Simulation summary

harmonic transition-state theory on rev-vdW-DF2 predicts that the reaction Al(CH3)F2* → Al(CH3)F* + F* on Rh(100) (remark: this method missed its lab check on barriers) has a log10 of the forward rate constant in s⁻¹ (200 °C) of 4.0, a log10 of the forward rate constant in s⁻¹ (300 °C) of 5.6, a log10 of the forward rate constant in s⁻¹ (400 °C) of 6.7, a log10 of the backward rate constant in s⁻¹ (300 °C, per site at unit coverages) of 9.7 and a log10 of the reaction probability per collision from the gas (300 °C) of -0.6.

harmonic transition-state theory on rev-vdW-DF2 gives the reaction CCHCHCHCC* + O* → CCCHCHCC* + OH* on Ir(100) (remark: this method missed its lab check on barriers) a log10 of the forward rate constant in s⁻¹ (200 °C, per site at unit coverages) of -2.3, a log10 of the forward rate constant in s⁻¹ (300 °C, per site at unit coverages) of 0.5, a log10 of the forward rate constant in s⁻¹ (400 °C, per site at unit coverages) of 2.5 and a log10 of the backward rate constant in s⁻¹ (300 °C, per site at unit coverages) of -2.6.